First-principles data

formula & space group & system & theory & remark & result \\
\hline
the reaction CH3CO* → CH2CO* + H* on Si-terminated IrSi(011) (axes b < a < c) & - & - & harmonic transition-state theory on optB88-vdW//rev-vdW-DF2 & the same calculation in rev-vdW-DF2 missed its lab check on barriers & 200 °C forward rate constant, log10(k/s⁻¹) 1.0; 300 °C forward rate constant, log10(k/s⁻¹) 3.0; 400 °C forward rate constant, log10(k/s⁻¹) 4.4; log10 of the backward rate constant in site⁻¹ s⁻¹ at 300 °C and unit coverages 6.6 \\
hydrogen-terminated Si(001)-2×1 surface with SB steps in the non-rebonded configuration & - & reaction Si2H6(g) + H* → SiH3* + SiH4(g) (exchange with a surface group; the molecule's Si atom gives one of its own H atoms to the leaving group, and takes the surface's) at a surface Si atom at a step's edge, in-plane supercell area 4.73 nm² & r²SCAN+rVV10 & - & lower bound on the size of the imaginary frequency along the reaction coordinate at the TS 54 cm^-1 \\
wurtzite AlN & - & Be_Al–V_Al complex, total magnetic moment 0 μB for q = -2 and 1 μB for q = -3 & HISS & the spin is unsure; may be a broken-symmetry spin state; the pair isn't bound at some charges; from an extrapolated curve; such barriers missed their lab check, and real ones can be far lower & classical activation energy for hole capture at charge -3, from the CC diagram 1.94 eV \\
host Ga-O bond close to the interface of an amorphous Al2O3 film on amorphous InGaZnO4 & - & 2.3 Å into the amorphous InGaZnO4 from interface 1, total charge 0, reaction: among the atoms of Ga-O + H2, a step that breaks Ga-O, In-O, In-O, In-O, Zn-O, Zn-O, Zn-O, O-Al and H-H and forms In-O, In-O, Zn-O, Zn-H, Zn-O, O-H and O-Al & r²SCAN+rVV10 + transition-state theory with a kT/h prefactor & one path at one site in one model; a more direct path may be much lower; may include a change elsewhere in the stack; not checked against measurements & log10(k_f/s⁻¹) with zero-point energy correction at 125 °C 1.0; log10(k_f/s⁻¹) with zero-point energy correction at 400 °C 6.1; log10 of the backward rate constant in s⁻¹, including ZPE correction, at 125 °C 10.5; log10 of the backward rate constant in s⁻¹, including ZPE correction, at 400 °C 11.7 \\
gaseous BMe2(NMe2) & - & name: (dimethylamino)dimethylborane & ωB97M-V without VV10//ωB97X-D3(BJ) & not checked against measurements & α_iso (static, electronic) 11.3 Å³ \\
an interstitial N2 molecule in amorphous InGaZnO4 (cooled at 3 K/ps) & - & charge 0, as an N2 molecule, with N bonded to no metal, and N bonded to no metal & DFT (r2SCAN) & a learned potential made the glass & bond length d(N-N) 1.097 Å; highest harmonic vibrational frequency of the defect atoms (host fixed) 2350 cm^-1; mean QTAIM charge of those N atoms -0.05 e \\
α-Al2O3 (0001) (hydroxylated, bridging OH: 15.3 nm⁻²) & - & surface O atom (bonded to Al, and to Mo of the adsorbate; 0.6 Å above the adsorbate-free surface's top heavy atom) beside the adsorbed product of the step O-H* + MoF6 → O-MoF5* + HF, adsorbate coverage of 0.73 per nm² & r²SCAN on r²SCAN+rVV10 geometries & the product may have lower forms; less sure, as electrons probably drifted into a level that the hole pulls down & QTAIM charge of O in the presence of the core hole, including the hole's charge -0.69 e \\
CH3C(C)CH2* → CH2C(C)CH2* + H* on the Al-terminated Al3Ta(110) surface & - & - & rev-vdW-DF2 & - & transition-state C–H bond length for the bond being broken 1.91 Å; magnitude of the imaginary vibrational wavenumber at the saddle point, slab kept rigid 481 cm^-1; net charge on the adsorbate at the saddle point (Bader partitioning) -2.71 e; ZPE correction to the forward barrier -0.19 eV \\
2H-MoSe2 & - & point defect In_Mo & hybrid DFT (HSE06) & not checked against measurements & acceptor level (-/0) above E_v 0.52 eV; acceptor level (-/0) below E_c 0.89 eV \\
non-crystalline In–Ga–Zn oxide with [In]:[Ga]:[Zn] = 1:1:4 & - & Zn atom (neighbours O at 1.88, 1.89 and 1.97 Å; nearest metal Zn at 2.95 Å; 2.38 Å from the defect) at an O vacancy (charge +2; the missing O was bonded to 1 In and 3 Zn; nearest metals In at 2.0 Å, Zn at 2.4 Å, Zn at 2.4 Å, Zn at 2.5 Å and Zn at 3.1 Å) & LAK ΔSCF on r²SCAN geometries & not checked against measurements; a learned potential made the glass; without the cell's charged background, about 0.2 eV higher per unit of positive charge & zinc 2p core-level binding energy minus its mean value in the film without defects 1.15 eV \\
an O vacancy with added H near the interface of amorphous HfO2 on amorphous SiO2 & - & 1.2 Å into the amorphous HfO2 from interface 1 & DFT (r2SCAN) & one site in one model; a metastable level in HSE06; the glass itself may hold the carrier; the same calculation in HSE06 missed its lab check & Fermi level above the amorphous HfO2 VBM at which charge states +1 and 0 have equal formation energy 3.82 eV \\
the gas-phase dissociation SnCl3(OPh)⁻ → SnCl3 + OPh⁻ & - & - & ωB97M-V//ωB97X-D3(BJ) & not checked against measurements & energy change on dissociation at 0 K 2.57 eV \\
gaseous SF & - & name: sulfur monofluoride & r²SCAN-D4//ωB97X-D3(BJ) & - & AIE 10.02 eV \\
elementary step MoO2Cl2(ads) + Si(ads) → MoO2Cl(ads) + SiCl(ads) on the Si-terminated (110) surface of Mo5Si3 & - & - & harmonic transition-state theory on r²SCAN+rVV10//rev-vdW-DF2 & the same calculation in rev-vdW-DF2 missed its lab check on barriers; a lower minimum lies just before the saddle & common logarithm of the rate constant of the forward reaction in s⁻¹ per site, at 200 °C and unit coverages 7.0; common logarithm of the rate constant of the forward reaction in s⁻¹ per site, at 300 °C and unit coverages 8.3; common logarithm of the rate constant of the forward reaction in s⁻¹ per site, at 400 °C and unit coverages 9.1 \\
wurtzite Al0.67Sc0.33N(0001) film sandwiched between two Pt(111) electrodes under short-circuit boundary conditions & - & 8 cation planes thick, ordered alloy with zigzag chains of the rarer cation, fcc Pt strained to fit the film, abrupt single-domain model, with 1/3 N removed for each outermost cation at its top interface, polarized toward the top interface & PBEsol on r²SCAN+rVV10 geometries & not checked against measurements; a band edge may be pinned at the Fermi level & top-interface n-type SBH change from its stoichiometric value -1.75 eV \\
adsorbed Nb(CH3NCH2)(N(CH3)2) on NbSi2(10-12) with Si termination & - & - & rev-vdW-DF2 & this method missed its lab check & formation energy relative to Nb(s), CH4(g), NH3(g) and H2(g) 1.77 eV \\
AbA-BcB-CaC-stacked WS2/MoS2/WS2 heterotrilayer (bottom layer first) & - & site order bottom to top, uppercase = anion, coherently strained layers & rev-vdW-DF2 & not checked against measurements & interlayer spacing between layers 1 and 2 from the bottom (nearest atomic planes) 3.030 Å; interlayer spacing between layers 2 and 3 from the bottom (nearest atomic planes) 3.035 Å \\
zinc-blende SiGe & F-43m & Cr on Si's site, an ordered alloy, in its lowest form at each charge & DFT (r2SCAN) & not checked against measurements & minimum principal component of the elastic dipole tensor, charge state -1, Fermi level at the valence band maximum (positive for expansion) -0.7 eV; P_2 (principal elastic dipole components ordered P_1 ≤ P_2 ≤ P_3, positive = expansive), q = -1, E_F = E_VBM 0.0 eV; P_1 in the -1 charge state for E_F = E_v (elastic dipole principal values ordered P_1 ≥ P_2 ≥ P_3, positive for dilatation of the crystal) 7.9 eV \\
gaseous Ni(CO)3(CNMe)⁺ & - & doublet, cation of: tricarbonyl(methyl isocyanide)nickel & ωB97X-D3(BJ) & - & net Hirshfeld charge on the Ni atom 0.12 e; net Hirshfeld charge of each carbonyl (CO) ligand 0.18 e; Hirshfeld charge on the methyl isocyanide ligand 0.33 e; Hirshfeld spin density on Ni 0.90; Hirshfeld spin population on each CO ligand 0.02; Hirshfeld spin population on the methyl isocyanide ligand 0.04 \\
Ir(CH2CHCH2)2* + O* → Ir(CH2CHCH2)(CH2CCH2)* + OH* on Ir(111) & - & - & harmonic transition-state theory on rev-vdW-DF2 & this method missed its lab check on barriers; the barrier may be far too high, as the path may not begin at the reactant's lowest pose & common logarithm of the rate constant of the forward reaction in s⁻¹ per site, at 200 °C and unit coverages -1.1; common logarithm of the rate constant of the forward reaction in s⁻¹ per site, at 300 °C and unit coverages 1.5; common logarithm of the rate constant of the forward reaction in s⁻¹ per site, at 400 °C and unit coverages 3.2; log10 of the backward rate constant in site⁻¹ s⁻¹ at 300 °C and unit coverages 1.1 \\
tetragonal (P42/nmc) ZrO2 with Co on 6.25% of the cation sites and compensating vacancies on 3.12% of the O sites & - & stress-free, one quasi-random Zr30Co2O62 cell & r²SCAN+rVV10 & not checked against measurements & short lattice constant of the pseudocubic cell 5.077 Å; length of the middle pseudocubic axis 5.082 Å; longest pseudocubic lattice constant 5.165 Å \\
Ru(dmbd) adsorbed on Ru(10-15) & - & dmbd: 2,3-dimethylbutadiene & r²SCAN+rVV10//rev-vdW-DF2 & the same calculation in rev-vdW-DF2 missed its lab check & E_form (ref. Ru(s), CH4(g), H2(g)) 3.50 eV \\
gaseous c-C4HF7 & - & name: heptafluorocyclobutane & r²SCAN-D4//ωB97X-D3(BJ) & this method's mean absolute error is over its lab check's limit & ionization energy without geometry relaxation 11.17 eV \\
non-crystalline In–Ga–Zn oxide with [In]:[Ga]:[Zn] = 3:1:2 & - & O atom (bonded to 3 In and 1 Zn; to 2 In and 1 Zn without the defect; 3.06 Å from the defect) at an O vacancy holding one H (charge +1; as H on metal; the missing O was bonded to 3 In and 1 Ga; nearest metals In at 2.0 Å, In at 2.2 Å, In at 2.3 Å, Ga at 2.8 Å and Zn at 3.2 Å) & DFT (r2SCAN) & not checked against measurements; a learned potential made the glass; without the cell's charged background, about 0.2 eV higher per unit of positive charge; with the core hole its sign may differ & O 1s BE shift (initial state only) vs. mean O BE of the defect-free film 0.07 eV; initial-state oxygen 1s core-electron binding energy minus that of the same atom without the defect 0.02 eV \\
perovskite SrTiO3 & - & (110) film at +1% biaxial strain, space group Cc, pseudocubic axes a ≤ b, single domain at 0 K and fixed strain & r²SCAN+rVV10 with PBEsol's Born charges and ε∞ & this method missed its lab check; a very soft mode makes the permittivity uncertain normal to the film; the cell is polar, so this may be a frozen ferroelectric's response; its symmetry isn't settled; omits the quantum motion that keeps real SrTiO3 non-polar & mean zero-frequency dielectric permittivity ε(0) 660; static dielectric constant perpendicular to the film 530; ε_a(0) 930; static dielectric constant along b 930; ε_c(0) 102 \\
an O vacancy with 2 N in place of 2 O beside it near the interface of amorphous HfO2 on amorphous In3GaZn2O8 & - & 0.5 Å into the amorphous In3GaZn2O8 from interface 1 & TASK & one site in one model; the glass itself may hold the carrier; the same calculation in HSE06 missed its lab check & Fermi level above the amorphous In3GaZn2O8 VBM at which charge states 0 and -2 have equal formation energy 1.42 eV \\
NF3 adsorbed on hydroxylated monoclinic HfO2(-111), with 2.3 terminal OH, 2.3 bridging OH and 2.3 H2O per nm² & - & coverage 0.76 per nm², intact & r²SCAN+rVV10 & at best metastable, as a reacted form is lower in r2SCAN+rVV10 & deformation energy of the surface 0.02 eV; adsorbate distortion energy 0.01 eV; adsorbate-surface interaction energy E_int at the adsorbed geometry -0.51 eV; nonlocal dispersion contribution to the adsorption energy -0.24 eV; adsorption ΔZPE 0.04 eV; top harmonic vibrational wavenumber of the adsorbate 1061 cm^-1 \\
3C-SiC & - & point defect H_C, defect charge +1, off-center H resembling an interstitial next to a vacancy, scattering by free carriers excluded, 1e20 defects per cm³ & PBEsol (partly with r²SCAN force constants) + T-matrix and Boltzmann transport & the same calculation in r2SCAN missed its lab check on dopants that give free carriers; from a small supercell, whose images affect the defect strongly & mean phonon-defect scattering rate τ⁻¹ at 2 THz from the mass perturbation V_M alone 0.011 ns⁻¹; mean phonon-defect scattering rate τ⁻¹ at 3 THz from the mass perturbation V_M alone 0.056 ns⁻¹; mean phonon-defect scattering rate τ⁻¹ at 4 THz from the mass perturbation V_M alone 0.18 ns⁻¹; mean phonon-defect scattering rate τ⁻¹ at 6 THz from the mass perturbation V_M alone 0.93 ns⁻¹; mean phonon-defect scattering rate τ⁻¹ at 8 THz from the mass perturbation V_M alone 3.7 ns⁻¹; mean phonon-defect scattering rate τ⁻¹ at 12 THz from the mass perturbation V_M alone 5.2 ns⁻¹ \\
isolated neutral Ge–Hg atom pair & - & lowest state found, φ defined by V(r) = (Z_1Z_2e²/4πε_0r)φ(r) & scalar-relativistic r²SCAN & not checked against measurements & screening function at r = 0.35 Å 0.0839; screening function at r = 0.4 Å 0.0659; screening function at r = 0.45 Å 0.0524; screening function at r = 0.5 Å 0.0417; screening function at r = 0.6 Å 0.0263; screening function at r = 0.7 Å 0.0173 \\
amorphous In-Zn oxide (In:Zn = 5:1) & - & In atom (bonded to 6 O; 3.23 Å from the defect) at interstitial H (charge +1; as a hydroxyl; nearest metals In at 2.6 Å, In at 2.7 Å, In at 2.9 Å, In at 3.0 Å and In at 3.2 Å) & HSE06 on r²SCAN geometries & such values missed their lab check, which had only other elements; a learned potential made the glass; the sign means little, as η is near 1 & quadrupole coupling constant C_Q of ¹¹⁵In 191 MHz \\
aqueous half-reaction [Ru(H2O)6]³⁺ + e⁻ ⇌ [Ru(H2O)6]²⁺ & - & - & LC-ωPBE-D3(BJ)/SMD//B3LYP-D4 with no outer waters and a literature proton hydration energy & the same calculation in ωB97M-V/SMD missed its lab check; the method's mean absolute error on like measurements is 0.44 V & standard potential E° vs. SHE 0.80 V \\
Al & Fm-3m & unsupported Ø 1.58 nm nanowire with [111] axial orientation, made, 85 atoms/cell & RPBE on rescaled r²SCAN geometries & not checked against measurements & per-atom excess energy E_exc vs. bulk (0 K) 0.241 eV/atom; excess energy per unit nominal surface area at 0 K 0.92 J/m2 \\